Computed values

r2SCAN-D4//ωB97X-D3(BJ) predicts that the gas-phase dissociative ionization e⁻ + Co(SiH3)(CO)4 → Co(CO)4⁺ + SiH3 + 2 e⁻ (remark: not checked against measurements; the double hybrid and the other functionals disagree; a ground state's spin is unsure) has a thermodynamic threshold (T = 0 K) of 10.60 eV.
B2GP-PLYP-D3(BJ)//ωB97X-D3(BJ) gives the gas-phase dissociative electron attachment e⁻ + MoCl4(NCMe)2 → MoCl3(NCMe)2⁻ (as loosely held pieces) + Cl (NCMe: acetonitrile) (remark: not checked against measurements) a thermodynamic threshold (T = 0 K) of 1.34 eV.
r2SCAN-D4//ωB97X-D3(BJ) gives the gas-phase dissociative electron attachment e⁻ + Sn(O)Me2 → Sn(O)Me⁻ + CH3 (remark: not checked against measurements) a thermodynamic threshold (T = 0 K) of -0.09 eV.
PBE0-D3(BJ)//ωB97X-D3(BJ) predicts that the gas-phase dissociative electron attachment e⁻ + SeCl(OMe) → SeCl⁻ + OCH3 (remark: not checked against measurements) has a thermodynamic threshold (T = 0 K) of -0.15 eV.
ωB97M-V//ωB97X-D3(BJ) predicts that the gas-phase ion-pair formation e⁻ + Ni(OMe)2 → Ni(OMe)⁻ + OCH3⁺ (rearranged) + e⁻ (remark: not checked against measurements; a ground state's spin is unsure; an electronic state is unsure) has a thermodynamic threshold (T = 0 K) of 9.61 eV.
ωB97M-V//ωB97X-D3(BJ) gives dissociative electron ionisation of an isolated POCl3 molecule into POCl2⁺, atomic chlorine and 2 outgoing electrons (remark: not checked against measurements) a thermodynamic threshold (T = 0 K) of 12.54 eV.
PBE0-D3(BJ)//ωB97X-D3(BJ) gives the gas-phase dissociative ionization e⁻ + Sb(NMe2) → Sb + NMe2⁺ + 2 e⁻ (remark: not checked against measurements; a ground state's spin is unsure; the ion is taken intact, though it has a lower isomer) a thermodynamic threshold (T = 0 K) of 10.54 eV.
r2SCAN-D4//ωB97X-D3(BJ) predicts that the electron-impact fragmentation of AuCl(NH3) gas into the anion AuCl⁻ and the cation NH3⁺ (remark: not checked against measurements) has a thermodynamic threshold (T = 0 K) of 9.74 eV.
PBE0-D3(BJ)//ωB97X-D3(BJ) gives the gas-phase ion-pair formation e⁻ + RhCp(CO)(PMe3) → RhCp(CO)⁻ + PMe3⁺ + e⁻ (remark: not checked against measurements) a thermodynamic threshold (T = 0 K) of 8.71 eV.
B2GP-PLYP-D3(BJ)//ωB97X-D3(BJ) gives the gas-phase dissociative electron attachment e⁻ + WF4(OH) → WF3(OH) + F⁻ (remark: not checked against measurements) a thermodynamic threshold (T = 0 K) of 1.47 eV.
r2SCAN-D4//ωB97X-D3(BJ) gives the gas-phase dissociative ionization e⁻ + GaMe2F → GaMe2⁺ + F + 2 e⁻ (remark: not checked against measurements) a thermodynamic threshold (T = 0 K) of 11.78 eV.
B2GP-PLYP-D3(BJ)//ωB97X-D3(BJ) predicts that the gas-phase reaction e + W(CO)2(N2) → CO⁺ + W(CO)(N2) + 2e (remark: not checked against measurements; a ground state's spin is unsure) has a thermodynamic threshold (T = 0 K) of 17.35 eV.
r2SCAN-D4//ωB97X-D3(BJ) predicts that the gas-phase dissociative ionization e⁻ + SnCpMe3 → SnCpMe2⁺ + CH3 + 2 e⁻ (remark: not checked against measurements) has a thermodynamic threshold (T = 0 K) of 8.54 eV.
PBE0-D3(BJ)//ωB97X-D3(BJ) gives the gas-phase dissociative ionization e⁻ + MoCl2(NCMe) → MoCl2 + MeCN⁺ + 2 e⁻ (NCMe: acetonitrile) (remark: not checked against measurements) a thermodynamic threshold (T = 0 K) of 13.58 eV.
r2SCAN-D4//ωB97X-D3(BJ) predicts that the gas-phase dissociative electron attachment e⁻ + TaCl3(NEtMe) → TaCl3 + NEtMe⁻ (remark: not checked against measurements; a ground state's spin is unsure) has a thermodynamic threshold (T = 0 K) of 3.20 eV.
r2SCAN-D4//ωB97X-D3(BJ) gives the gas-phase dissociative ionization e⁻ + GaMe(nPr) → GaMe⁺ + nPr + 2 e⁻ (remark: not checked against measurements) a thermodynamic threshold (T = 0 K) of 8.95 eV.
PBE0-D3(BJ)//ωB97X-D3(BJ) gives the gas-phase dissociative ionization e⁻ + NiCl2(py) → NiCl(py)⁺ + Cl + 2 e⁻ (py: pyridine) (remark: not checked against measurements) a thermodynamic threshold (T = 0 K) of 10.63 eV.
B2GP-PLYP-D3(BJ)//ωB97X-D3(BJ) predicts that the gas-phase dissociative ionization e⁻ + GeH2(iPr) → GeH2⁺ (as loosely held pieces) + iPr + 2 e⁻ (remark: not checked against measurements) has a thermodynamic threshold (T = 0 K) of 10.65 eV.
B2GP-PLYP-D3(BJ)//ωB97X-D3(BJ) gives the gas-phase dissociative electron attachment e⁻ + ZnMe(CF3) → ZnMe + CF3⁻ (remark: not checked against measurements) a thermodynamic threshold (T = 0 K) of 1.49 eV.
PBE0-D3(BJ)//ωB97X-D3(BJ) gives the CN⁻ + CN channel of DEA to gaseous C2N2 (parent molecule: cyanogen) (remark: not checked against measurements) a thermodynamic threshold (T = 0 K) of 2.35 eV.
r2SCAN-D4//ωB97X-D3(BJ) gives the gas-phase ion-pair formation e⁻ + Zn(NEt2)2 → Zn(NEt2)⁻ + NEt2⁺ (rearranged) + e⁻ (remark: not checked against measurements) a thermodynamic threshold (T = 0 K) of 6.93 eV.
PBE0-D3(BJ)//ωB97X-D3(BJ) gives the gas-phase dissociative ionization e⁻ + Mo(C4H6) → Mo + 1,3-C4H6⁺ + 2 e⁻ (ligand: butadiene) (remark: not checked against measurements; a ground state's spin is unsure) a thermodynamic threshold (T = 0 K) of 9.86 eV.
ωB97M-V//ωB97X-D3(BJ) predicts that the gas-phase ion-pair formation e⁻ + Nb(NtBu)H3 → NbH3⁻ + NtBu⁺ (rearranged) + e⁻ (remark: not checked against measurements; unsure, as CCSD(T) disagrees; the double hybrid and the other functionals disagree) has a thermodynamic threshold (T = 0 K) of 10.45 eV.
r2SCAN-D4//ωB97X-D3(BJ) predicts that H⁻ formation from gaseous AlHCl by electron-induced ion-pair dissociation, leaving AlCl⁺ (remark: not checked against measurements) has a thermodynamic threshold (T = 0 K) of 10.04 eV.